{"formula": "C2H5* → CH3* + CH2* on Si-terminated IrSi(011) (b < a < c)", "xc": "rev-vdW-DF2", "C–C distance at the transition state (breaking bond) [Å]": 2.06, "imaginary frequency of the transition state (magnitude, rigid slab) [cm^-1]": 430, "net charge on the adsorbate at the saddle point (Bader partitioning) [e]": -0.47, "change in forward activation energy on including zero-point energy [eV]": -0.08}
{"formula": "the gas-phase dissociative ionization e⁻ + Cu(acac)(PF3) → Cu(PF3)⁺ + acac + 2 e⁻", "case": "acac: acetylacetonato", "xc": "ωB97M-V//ωB97X-D3(BJ)", "remark": "not checked against measurements", "thermochemical threshold Eth(0 K) [eV]": 10.83}
{"formula": "C2* → 2 C* on the Al/Rh-terminated RhAl(110) surface", "xc": "harmonic transition-state theory on optB88-vdW//rev-vdW-DF2", "remark": "the same calculation in rev-vdW-DF2 missed its lab check on barriers; only an estimate, as no saddle converged", "200 °C forward rate constant, log10(k/s⁻¹)": -16.6, "300 °C forward rate constant, log10(k/s⁻¹)": -11.4, "400 °C forward rate constant, log10(k/s⁻¹)": -7.7, "log10(k_rev/s⁻¹) at 300 °C, per site at unit coverages": 4.6}
{"formula": "Ir(111), with a quarter layer of O in fcc hollows (2×2)", "case": "surface O atom (bonded to Ir, and to Mo of the adsorbate; 0.8 Å above the adsorbate-free surface's top heavy atom) beside intact adsorbed MoF6, coverage 0.98 per nm²", "xc": "RPBE ΔSCF on r2SCAN+rVV10 geometries", "remark": "its lab check passed, but had no case like this; partly dissociated, with a bond stretched by over 18%; a bond of the surface opens", "O 1s XPS peak position on a Fermi-referenced binding-energy scale calibrated with one measured line [eV]": 530.30}
{"formula": "the reaction SiCl3N(CH3)2* → SiCl2N(CH3)2* + Cl* on Si/Ti-terminated C54-TiSi2(131) (axes a < b < c)", "xc": "harmonic transition-state theory on rev-vdW-DF2", "remark": "this method missed its lab check on barriers", "200 °C forward rate constant, log10(k/s⁻¹)": 11.3, "300 °C forward rate constant, log10(k/s⁻¹)": 11.5, "400 °C forward rate constant, log10(k/s⁻¹)": 11.6, "log10(k_rev/s⁻¹) at 300 °C, per site at unit coverages": -8.4, "base-10 logarithm of the reactive sticking coefficient at 300 °C": 0.0}
{"formula": "anatase-type TiO2 containing 1 interstitial H and 1 O-site N for every 8 formula units", "case": "lowest-energy configuration found, relaxed to zero stress, space group Cm", "xc": "r2SCAN+rVV10", "remark": "not checked against measurements", "mean distance between titanium and its coordinating neighbours [Å]": 1.952, "length of the shortest bond to any titanium atom [Å]": 1.878, "effective number of neighbours coordinating titanium": 5.9, "maximum displacement of titanium atoms from their ideal sites [Å]": 0.05, "maximum displacement of oxygen atoms from their ideal sites [Å]": 0.22, "maximum displacement of nitrogen atoms from their ideal sites [Å]": 0.41}
{"formula": "antiparallel bilayer of GaS with its upper layer shifted 5/12 of the cell's long diagonal from AbbA AccA stacking", "case": "sites lettered from the bottom, anions in capitals, AbbA BaaB is at 1/3", "xc": "r2SCAN+rVV10", "remark": "not checked against measurements", "energy relative to AbbA BaaB stacking [meV per unit cell]": 7.51, "distance from the top atomic plane of the lower layer to the bottom atomic plane of the upper layer [Å]": 3.260}
{"formula": "process CF3CH2I(g) + e⁻ → CF3CHI(g) + H⁺(g) + 2e⁻", "case": "parent molecule: 1,1,1-trifluoro-2-iodoethane", "xc": "B2GP-PLYP-D3(BJ)//ωB97X-D3(BJ)", "remark": "this method's mean absolute error is over its lab check's limit", "thermochemical threshold Eth(0 K) [eV]": 17.76}
{"formula": "rutile-structured TiO2", "case": "(100) film strained 25% of the way to the lattice of IrO2, space group P42nm, the ideal rutile cell's axes", "xc": "GGA-PBEsol", "remark": "the same calculation in r2SCAN+rVV10 missed its lab check; functionals disagree on whether it's polar; the cell is polar, so this may be a frozen ferroelectric's response; r2SCAN+rVV10 missed a lab check of how strain shifts anatase's soft mode; undoped rutile TiO2 comes out much too soft", "frequency of the soft mode polarized along a [cm^-1]": 119, "soft-mode wavenumber along b [cm^-1]": 121, "frequency of the soft mode polarized along c [cm^-1]": 133, "a-axis soft-mode contribution normalized to the a-axis ionic dielectric constant": 0.98, "soft-mode fraction of the ionic dielectric constant along b": 0.98, "proportion of the ionic dielectric response along c arising from the soft phonon": 1}
{"formula": "t-Hf0.5Zr0.5O2:Ba (P42/nmc) with 3.12% Ba on the cation sublattice and 1.56% charge-compensating V_O on the O sublattice", "case": "lattice-matched to the polar phase's (001) plane under -2% biaxial strain, own minimum-energy orientation, cation disorder from a single Zr16Hf15BaO63 SQS", "xc": "GGA-PBEsol", "remark": "not checked against measurements; the tetragonal cell is distorted, and is tetragonal only on average", "shortest edge length of the pseudo-cubic unit cell [Å]": 4.936, "second-longest pseudocubic lattice parameter [Å]": 5.157, "max(apc, bpc, cpc) [Å]": 5.187}
{"formula": "clean CoSi2(111) surface with Si–Co–Si trilayer termination", "case": "O atom (in OH; bonded to H, and to Si and Co of the surface; donating an H bond to O) of reacted H2O2 (split into OH (on Si) and OH (on Co and Si)), surface concentration Γ = 0.91 nm⁻²", "xc": "r2SCAN+rVV10", "remark": "other products may be lower", "d_O-H [Å]": 0.97, "adsorbate–substrate bond distance d(O–Si) [Å]": 1.70, "adsorbate–substrate bond distance d(O–Co) [Å]": 2.11, "H···O distance of the donated hydrogen bond [Å]": 2.00, "height h above the top non-H atom of the adsorbate-free slab [Å]": 1.2}
{"formula": "cyclo[C(C(C)(CH3))CCHC(CH3)(O)CHCH]* on Ru(10-11)", "xc": "optB88-vdW//rev-vdW-DF2", "remark": "the same calculation in rev-vdW-DF2 missed its lab check", "E_f [CH4(g)/H2O(g)/H2(g) reference] [eV]": 7.87}